amorphous SiO2 with 4.1 OH per nm², H2 adsorbed on a full inhibitor layer of hexamethyldisilazane (bound by SiMe3(NHSiMe3) + H* → SiC3H9* + SiC3H11N; 2.8 per nm²), 1.45 nm² cell, gas at 10 Pa; transition-state theory on ωB97M-V//r²SCAN+rVV10 (remark: r2SCAN+rVV10 missed its lab check on layers' densities and losses; one patch of a glass that a learned potential made; the slab has a lower form); log10 of the equilibrium fractional coverage by the intact molecule, ignoring reactions (250 °C) -6.5
bare W(110), tetrakis(dimethylamido)hafnium adsorbed on a full inhibitor layer of acetylacetone (enol) (bound by Hacac → C5H7O2* + ½ H2; 2.7 per nm²), less one molecule per cell,, 1.48 nm² cell, gas at 10 Pa; transition-state theory on optB88-vdW//r²SCAN+rVV10 (remark: not checked against measurements; with estimated vibrations); log10 of the equilibrium fractional coverage by the intact molecule, ignoring reactions (250 °C) -6.6